Simulation summary

Q: What does DD-RSH-CAM with spin-orbit coupling give for MgS4Y2 (space group Pnma)?
A: The theoretical energy band gap is 4.2 eV.
As measured, MgS4Y2 (monoclinic) has a band gap of 2.38 eV.

Q: What does r2SCAN give for beryllium perrhenate (BeRe2O8) (space group P-3m1)?
A: The calculated density is 5.46 g/cc, the decomposition energy (negative if stable) is 27 meV atom⁻¹ and the cohesive energy Ec is 5.64 eV per atom.

Q: What does r2SCAN give for PbRhSr (space group C2/m)?
A: The net magnetic moment μ is 0.0 μB/atom.

Q: What does r2SCAN give for the CoNbRu (103) surface (space group Imma)?
A: The γ_surf is 2.5 J m-2.